Simulation summary

| Crystal | Space group | System | Method | Remark | Result | lab value |
|---|---|---|---|---|---|---|
| Al2InGaNSb3 | Amm2 | - | DFT (PBEsol) | - | lowest q = 0 optical phonon frequency ν_opt (minus sign if imaginary) -207.0 cm⁻¹ | - |
| KHSe | #160 | - | HSE03 | - | bulk modulus 13 GPa | - |
| InAl2NAs2 | P3m1 | - | vdW-DF3-opt2 | - | arithmetic mean of the Voigt and Reuss shear moduli 37.35 GPa; Young's modulus (Voigt–Reuss–Hill average) 96.69 GPa; single-crystal elastic constant C11 135.0 GPa; single-crystal elastic constant C12 52.45 GPa; single-crystal elastic constant C13 42.96 GPa; single-crystal elastic constant C33 159.0 GPa | - |
| Zr3Ga5 intermetallic | #47 | - | HSE12 | without LO-TO splitting | ω_max(Γ) 252 cm⁻¹ | - |
| Cu2B2STe3 | #5 | - | DFT (PBEsol) | - | heat of formation 0.04 eV per atom | - |
| B2AsN | #115 | at 2 GPa | DFT (PBEsol) | without LO-TO splitting | ω_max(Γ) 843 cm⁻¹ | - |
| AlAsO4 | #63 | - | DFT (PBEsol) | - | lowest q = 0 optical phonon frequency ν_opt (minus sign if imaginary) 160.9 cm⁻¹; average lattice thermal conductivity at room temperature 16.83 W/m-K; direction-averaged lattice contribution to the thermal conductivity at room temperature with every element isotopically pure 16.84 W/m-K | - |
| AlBN2 | #8 | - | DFT-LDA | - | volume 8.4 Å³ per atom | - |
| In6P3AsSb2 | #156 | - | PET-OMat-S (machine-learned potential) | - | lowest q = 0 optical phonon frequency ν_opt (minus sign if imaginary) 23.46 cm⁻¹ | - |
| MnSnAl intermetallic | #131 | - | HSE12s | doubtful; without LO-TO splitting | ω_max(Γ) 284 cm⁻¹ | - |
| barium strontium calcium nitride (BaSrCa2N8) | #3 | - | DFT-LDA | doubtful: it includes the strain energy of another functional's geometry | enthalpy of mixing ΔH_mix from the C2 end members SrCaN4 and BaCaN4 8.339 meV atom⁻¹ | - |
| silver aluminum boride (Ag3AlB8) | #191 | - | DFT (PBEsol) | - | heat of formation 0.33 eV per atom | - |
| Sn2Cd2S3Te | #38 | on the lattice of Pb2Sn2S3Te | rVV10 | - | density of states within about 0.2 eV of the Fermi energy 0.170 states/eV per atom | - |
| CdBaCO3F2 | #176 | - | HSE06+BSE | - | 589 nm refractive index with excitonic contributions included 1.782 | - |
| N2SeS2O2 | #15 | at 1.5 GPa | r2SCAN+D3(BJ) | - | longest Se–X distance (X = first-shell neighbor) 1.810 angstrom; (V − V0)/V0 -8.558 % | - |
| BaAlGeF | P4/nmm | - | HSE06 hybrid DFT | - | heat of formation -1.82 eV per atom | - |
| tetragonal YC2 | #139 | +2% biaxial strain in the (001) plane, other dimensions held | HSE06 hybrid DFT | without LO-TO splitting | ω_max(Γ) 1722 cm⁻¹ | - |
| ZrTe2S6 | C2/m | - | rVV10 | - | calculated Eg 0.94 eV | - |
| ZnNa2SiSe4 | #82 | - | DSH | - | calculated minimum direct energy gap 4.029 eV | - |
| BaSb2O4 | #166 | - | rVV10 | - | calculated Eg 1.93 eV | - |
| Hf3Au2 intermetallic | #139 | - | DFT (PBEsol) | - | heat of formation -0.40 eV per atom | - |
| Ti3C2N | #164 | +2.4% uniaxial strain along [1-100] | r2SCAN meta-GGA | - | mean transverse strain ε_trans -0.435 % | - |
| B1 InN | - | -1% uniaxial strain along [111] | HSE06 hybrid DFT | - | calculated Eg 1.07 eV | unstrained InN (phase not stated): band gap = 0.7 eV (approximate, revised value) |
| V3Cr intermetallic | #123 | - | r2SCAN meta-GGA | - | density of states within about 0.2 eV of the Fermi energy 1.409 states/eV per atom; ⟨vF⟩ 3.756 10⁵ m/s | - |
| strontium palladium arsenide (Sr3PdAs4) | #71 | +2.4% biaxial strain in the (001) plane, other dimensions held | r2SCAN meta-GGA | - | density of states within about 0.2 eV of the Fermi energy 0.236 states/eV per atom; E_strain 11.59 meV atom⁻¹; avg. in-plane stress (+ = tension) 2.694 GPa | - |
| CaAg3Ga intermetallic | #107 | - | DFT (PBEsol) | - | lowest q = 0 optical phonon frequency ν_opt (minus sign if imaginary) 85.71 cm⁻¹ | - |
| InAl3 intermetallic | #12 | - | HSE12s+SOC | - | density of states within about 0.2 eV of the Fermi energy 0.357 states/eV per atom; ⟨vF⟩ 13.46 10⁵ m/s | - |
| iron nickel silicide (Fe2NiSi) | #44 | - | HSE06 hybrid DFT | - | density of states within about 0.4 eV of the Fermi energy 0.152 states/eV per atom; spin polarization around the Fermi energy 60.10 %; maximum atom-resolved spin moment 3.245 Bohr magnetons | - |
| Rh2In2Sn intermetallic | #164 | +1.5% biaxial strain in the (0001) plane | r2SCAN meta-GGA | - | lattice parameter a 4.526 angstrom; lattice parameter c 5.493 angstrom; D_calc 9.442 g/cc; average nearest-neighbor distance ⟨dNN⟩ 2.731 angstrom; smallest first-neighbour distance of rhodium 2.728 angstrom; longest Rh–X distance (X = first-shell neighbor) 3.045 angstrom | - |
| Ti2Ta2GeSi | #99 | - | HSE06 hybrid DFT | - | volume 15.8 Å³ per atom | - |
| TiHfCr4 intermetallic | #216 | - | revTPSS | - | heat of formation -0.07 eV per atom | - |
| AgBO2 | #122 | - | evGW@r2SCAN | - | calculated minimum direct energy gap 4.014 eV | - |